Simulation summary

Formula, Case, Method, Remark, Standard deviation of per-atom Si 2p shifts in the initial-state approximation [eV]
Si3N4 on (001)-oriented Si, mean line of the regular Si atoms inside the amorphous Si3N4 in a stack, PBEsol on HSE06 geometries, one small model of the interface; the frozen core made Si's shifts 12% too large in test molecules, 0.36
SiO2 on (111)-oriented Si, mean line of the regular Si atoms inside the amorphous SiO2 in a stack, PBEsol on HSE06 geometries, one small model of the interface; the frozen core made Si's shifts 12% too large in test molecules, 0.15